{"formula": "CdMnOS", "sg": "Pmmn", "case": "spins parallel", "xc": "OFR2", "net spin moment [μB per atom]": 1.11}
{"formula": "Co5 Si3 U1", "sg": "P4/mmm, No. 123", "case": "biaxial ε∥ = +2.25%, (001) plane", "xc": "DFT (PBEsol)", "net spin moment [μB per atom]": 0.63}
{"formula": "Al1 Fe3 Pt12", "sg": "P4/mmm, No. 123", "case": "biaxial ε∥ = +2.25%, (001) plane", "xc": "hybrid DFT (HSE06)", "net spin moment [μB per atom]": 0.42}
{"formula": "Ti3Cr5", "sg": "Im-3m", "xc": "DFT (PBEsol)", "remark": "doubtful", "net spin moment [μB per atom]": 0.28}
{"formula": "Ge2 Ni2 Np1", "sg": "P4/mmm, No. 123", "xc": "DFT (LDA)", "net spin moment [μB per atom]": 0.01}
{"formula": "Cl1 Fe1 K1 O6", "sg": "P312, No. 149", "case": "under 5 GPa", "xc": "PBEsol+SOC", "net spin moment [μB per atom]": 0.22}
{"formula": "Al3 Co4 Ni3", "sg": "P3m1, No. 156", "xc": "DFT (r2SCAN)", "net spin moment [μB per atom]": 0.81}
{"formula": "Hg1 Mn1 Te2", "sg": "P3m1, No. 156", "xc": "hybrid DFT (HSE06)", "remark": "not the ground state", "net spin moment [μB per atom]": 1.25}